amorphous SiO2 surface bearing 4.1 OH groups per nm², reaction O-H* + Hf(NO3)4 → O-Hf(NO3)3* + HNO3, 1.45 nm² cell by r2SCAN+rVV10 (remark: one patch of a glass that a learned potential made; the slab has a lower form) -> length of the new Hf-O bond in the product 1.92 Å